First-principles data

otherwise clean Si(001)-2×1, band of the Si-Cl stretch of Cl bonded to Si (mixed with the motion of the slab's own bonds; one mode per cell) at the reacting site before the step Cl* + H* → HCl(g) (at neighbouring atoms of two dimers in one row (Si-Cl and Sn-H)), 2.4 nm² cell; GGA-PBEsol; harmonic wavenumber: 524 cm-1